Simulation summary

crystal  symmetry  method  result
AgFe2VO6  #24  PBE  volume 16.7 Å³/atom
MnInOsO6  #113  r²SCAN  density 7.70 g/cm³; cohesive energy 4.97 eV/atom
Eu2GdGaS5  #2  PBE  volume 24.4 Å³/atom
Li2Ba3C6S4  R-3m  r²SCAN+rVV10  energy of formation -1.19 eV/atom
Mn3CrPN5  #4  r²SCAN  energy of formation -0.63 eV/atom
Na2Ba(O2)2  C2/m  r²SCAN  volume 14.7 Å³/atom
TlCu3O2  #164  HSE06  theoretical least direct gap 1.77 eV
Li2VTe2O9  #2  r²SCAN+U  energy of formation -1.71 eV/atom